Simulation summary

Calculations on V₂Ru₃ (space group I4/mmm, No. 139) with AM05 yield an average DOS within approximately ±0.2 eV of the Fermi level of 0.913 states/eV per atom.